Calculated properties

Formula & Symmetry & Case & Theory & Remark & Theoretical energy gap [eV] & lab value \\
\hline
rock-salt InN & Fm-3m & - & HSE06 hybrid DFT & - & 0.97 & InN (phase not stated): band gap = 0.7 eV (approximate, revised value) \\
ScGaAlN3 & P3m1 & +5.4% shear strain between [1-100] and [11-20] & HSE06 hybrid DFT & - & 2.31 & - \\
SiC & P-6m2 & - & r2SCAN+D3(BJ) & - & 0.00 & SiC (3C): band gap = 2.3 eV (indirect; same value listed for 0 K and room temperature) \\
RbO3Cl & R3m & - & GGA-PBE & - & 5.35 & - \\
ordered TlCl0.5I0.5 & Amm2 & - & rev-vdW-DF2 & - & 1.48 & - \\
HfF2I2 & Cmmm & at a pressure of 0.5 GPa & HSE06@PBE & - & 2.70 & - \\
Bi2S3 & R-3m & - & GW (G₀W₀@PBEsol) & - & 0.88 & Bi2S3 (Pnma): band gap = 1.27 eV \\
orthorhombic PtSi & Pnma & -2% (001) biaxial strain & GGA-PBEsol & - & 0.00 & unstrained PtSi (B31, Pnma): band gap = 0 eV (a metal, no gap) \\
CdSSe4 & Pmn21 & -1.6% axial strain in the [100] direction & PBE+D3(BJ) & - & 0.52 & - \\
GdAuSn intermetallic & F-43m & - & GGA-PBEsol & doubtful: the gap is so narrow that the bands may be crossed or inverted & 0.03 & - \\
CdGeSb2Te5 & P3m1 & - & PBE0@PBE & doubtful: the step to a band edge, which was taken from another method's bands, may not hold here & 0.82 & - \\
SiO2 & Fd-3m & at 4.5 GPa & GGA-PBE & - & 5.48 & SiO2 (amorphous, fused silica) at ambient pressure: band gap = 9.0 eV (298 K) \\